Q: What does PBEsol give for W4AlS8 in F-43m, cubic?
A: The mean atomic volume is 17 Å3/atom.

Task: estimate the optB88-vdW result for ordered In0.5Al0.5As0.5Sb0.5 in P3m1, trigonal.
Answer: heat of formation -0.3 eV atom⁻¹